When GaMe3 adsorbed on chlorinated monoclinic HfO2(-111), with 2.3 terminal Cl and 6.9 bridging Cl per nm² (molecularly adsorbed at 0.76 per nm²) is calculated with r2SCAN+rVV10, the surface distortion energy is 0.01 eV, the adsorbate strain energy (distortion/interaction analysis) is 0.03 eV, the interaction energy of the deformed adsorbate and surface is -0.55 eV and the E_ads,nl (nonlocal dispersion part of the adsorption energy) is -0.29 eV. When Ti solute atom at an Ru lattice site near the I1 SF on (0001) of Ru [P63/mmc, No. 194] is calculated with PBEsol on r2SCAN geometries (remark: not checked against measurements), the segregation energy at the site closest to the fault plane (negative = bound) is -0.157 eV.